| Crystal | Case | Functional | Remark | Result |
|---|---|---|---|---|
| SiPh(OMe)3 adsorbed on bare Cu2O(111) | coverage 0.81 per nm², intact | r2SCAN+rVV10 | the surface is metastable, as it has a lower form | shortest C-Cu bond length between adsorbate and surface 2.11 Å; shortest O-Cu bond length between adsorbate and surface 1.96 Å; shortest Si-O bond length between adsorbate and surface 1.79 Å; largest change in Si-O bond length on adsorption 0.142 Å; largest change in Si-C bond length on adsorption 0.057 Å; largest change in C-O bond length on adsorption 0.030 Å |
| CH3C(CH2)CH2 on the (111) surface of copper | - | rev-vdW-DF2 | - | minimum adsorbate–surface C–Cu distance 2.11 Å; maximum C–C bond distance in the adsorbate 1.51 Å |